Formula & System & Method & Remark & Result \\
\hline
amorphous SiO2 with 4.1 OH per nm² & reaction C2H5O* + H2 → EtOH + H* at a full inhibitor layer of ethanol (bound by EtOH + OH* → C2H5O* + H2O; 3.4 per nm²), 1.45 nm² cell & HSE06-D3(BJ)//r2SCAN+rVV10 & r2SCAN+rVV10 missed its lab check on layers' densities and losses; one patch of a glass that a learned potential made; the saddle covers only part of the step; the slab has a lower form & ΔE‡ (from the adsorbed state) 2.24 eV; apparent barrier (transition state vs. separated reactants) 2.12 eV \\
Si(100)-(2×1) passivated with one H per dimer atom (two per dimer) & etch step Cl2(g) → Cl (held as an anion, near the surface but with no covalent bond to it) + Cl (on a further Si and a further Si), with the surface's Si-Si parted (the first reaction of Cl2 near the Si-Si back bond of (*Si)2SiCl2; once the site has reacted with 1 HCl), 1.18 nm² cell & HSE06-D3(BJ)//r2SCAN+rVV10 & r2SCAN+rVV10 missed its lab check on barriers; a lower path may exist; another bond may react more easily & ΔE‡ relative to the adsorbed state 0.59 eV; energy of the transition state relative to the isolated reactants 0.28 eV; backward reaction barrier 1.64 eV; overall energy barrier (largest energy rise from any state to any later state) 0.59 eV \\